Simulation summary

Compound  Symmetry  System  Functional  Result
Al4BiSb3  I-42m  interstitial H  the study of a defect (r²SCAN, against HSE06's band edges)  defect's formation energy in mid-gap, under the growth that favours it 1.45 eV
Y2MgSiO6  P21/c  interstitial Na  the study of a defect (r²SCAN, against HSE06's band edges, with one trapped carrier's self-interaction removed)  defect's formation energy in mid-gap, under the growth that favours it 4.69 eV; mid-gap cost of interstitial Na from its element 4.21 eV
Ta2SiO7  C2/c, No. 15  H(i) defect  the study of a defect (r²SCAN, against HSE06's band edges)  defect's formation energy in mid-gap, under the growth that favours it -0.01 eV
CdBe4Te5  I-4  interstitial H  the study of a defect (r²SCAN+rVV10, against HSE06's band edges)  defect's formation energy in mid-gap, under the growth that favours it 1.72 eV
Au3VTe4  P-43m, No. 215  H(i) defect  the study of a defect (r²SCAN+rVV10, against HSE06's band edges)  defect's formation energy in mid-gap, under the growth that favours it 1.09 eV
ZnBe4Se5  P21, No. 4  Li(Be) defect  the study of a defect (r²SCAN+rVV10, against HSE06's band edges, with one trapped carrier's self-interaction removed)  defect's formation energy in mid-gap, under the growth that favours it -0.29 eV
orpiment (As2S3)  P21/c  As on S's site  the study of a defect (r²SCAN+rVV10, against HSE06's band edges)  defect's formation energy in mid-gap, under the growth that favours it 1.18 eV
Ca5O4S  R-3m, No. 166  N(O) defect  the study of a defect (r²SCAN, against HSE06's band edges, with one trapped carrier's self-interaction removed)  defect's formation energy in mid-gap, under the growth that favours it -0.25 eV
CuGe2BP4  I-4, No. 82  H(i) defect  the study of a defect (r²SCAN+rVV10, against HSE06's band edges)  defect's formation energy in mid-gap, under the growth that favours it 1.94 eV
BiAlWO6  P3  N on O's site  the study of a defect (r²SCAN, against HSE06's band edges)  defect's formation energy in mid-gap, under the growth that favours it 2.49 eV
AgCuBeSiTe4  I-4, No. 82  H(i) defect  the study of a defect (r²SCAN, against HSE06's band edges)  defect's formation energy in mid-gap, under the growth that favours it 1.69 eV
Sr3Te2Br2  R-3m, No. 166  Rb(Sr) defect  the study of a defect (r²SCAN+rVV10, against HSE06's band edges, with one trapped carrier's self-interaction removed)  defect's formation energy in mid-gap, under the growth that favours it 0.39 eV
K3CuTe2  R-3c  Ni on Cu's site  the study of a defect (r²SCAN, against HSE06's band edges)  defect's formation energy in mid-gap, under the growth that favours it 0.75 eV
ZrNb2O7  C2/c  interstitial H  the study of a defect (r²SCAN, against HSE06's band edges, with one trapped carrier's self-interaction removed)  defect's formation energy in mid-gap, under the growth that favours it -0.40 eV
LiScS2  Pmmn  P on S's site  the study of a defect (r²SCAN+rVV10, against HSE06's band edges, with one trapped carrier's self-interaction removed)  defect's formation energy in mid-gap, under the growth that favours it 1.04 eV
CaLaHgAuO4  P2/m, No. 10  Na(Ca) defect  the study of a defect (r²SCAN, against HSE06's band edges, with one trapped carrier's self-interaction removed)  defect's formation energy in mid-gap, under the growth that favours it 0.28 eV
BiSc(BO3)2  R-3, No. 148  Be(B) defect  the study of a defect (r²SCAN, against HSE06's band edges, with one trapped carrier's self-interaction removed)  defect's formation energy in mid-gap, under the growth that favours it 0.00 eV
Cu2ZnSiTe4  I-4, No. 82  H(i) defect  the study of a defect (r²SCAN, against HSE06's band edges)  defect's formation energy in mid-gap, under the growth that favours it 1.60 eV
ordered Sc0.25Al0.75N  Amm2, No. 38  Cl(i) defect  the study of a defect (r²SCAN, against HSE06's band edges)  defect's formation energy in mid-gap, under the growth that favours it 6.41 eV; mid-gap cost of interstitial Cl from its element 4.26 eV
GaAlSb2  I-42d  interstitial H  the study of a defect (r²SCAN, against HSE06's band edges)  defect's formation energy in mid-gap, under the growth that favours it 1.68 eV
ordered In0.25Al0.75N  Cm, No. 8  Cu(i) defect  the study of a defect (r²SCAN, against HSE06's band edges)  defect's formation energy in mid-gap, under the growth that favours it 3.46 eV; mid-gap cost of interstitial Cu from its element 3.23 eV
Cu2AlBS4  I-4  P on S's site  the study of a defect (r²SCAN, against HSE06's band edges)  defect's formation energy in mid-gap, under the growth that favours it 1.20 eV
Hf3GeO8  P-43m, No. 215  Li(i) defect  the study of a defect (r²SCAN, against HSE06's band edges)  defect's formation energy in mid-gap, under the growth that favours it 1.66 eV; mid-gap cost of interstitial Li from its element -0.55 eV
CuMgBeInTe4  I-4, No. 82  H(i) defect  the study of a defect (r²SCAN+rVV10, against HSE06's band edges)  defect's formation energy in mid-gap, under the growth that favours it 1.71 eV
Cd4Se3S  I-42m  Br on Se's site  the study of a defect (r²SCAN, against HSE06's band edges)  defect's formation energy in mid-gap, under the growth that favours it -0.41 eV
PbGe2O5  P21/c, No. 14  N(O) defect  the study of a defect (r²SCAN, against HSE06's band edges)  defect's formation energy in mid-gap, under the growth that favours it 2.06 eV
Al4SnSb2Te  I-4, No. 82  H(i) defect  the study of a defect (r²SCAN+rVV10, against HSE06's band edges)  defect's formation energy in mid-gap, under the growth that favours it 1.22 eV
yttrium orthoaluminate  Pnma, No. 62  Si(Al) defect  the study of a defect (r²SCAN, against HSE06's band edges)  defect's formation energy in mid-gap, under the growth that favours it 0.65 eV
alpha-tin monosulfide  -  H(i) defect  the study of a defect (r²SCAN+rVV10, against HSE06's band edges)  defect's formation energy in mid-gap, under the growth that favours it 1.53 eV
NaLiSnTe2  Pnma, No. 62  H(i) defect  the study of a defect (r²SCAN+rVV10, against HSE06's band edges)  defect's formation energy in mid-gap, under the growth that favours it 1.70 eV
GePBr  Pnma, No. 62  Si(P) defect  the study of a defect (r²SCAN+rVV10, against HSE06's band edges)  defect's formation energy in mid-gap, under the growth that favours it 2.48 eV
Sr2LaMoO5N  Cmc21, No. 36  O(N) defect  the study of a defect (r²SCAN, against HSE06's band edges)  defect's formation energy in mid-gap, under the growth that favours it 0.31 eV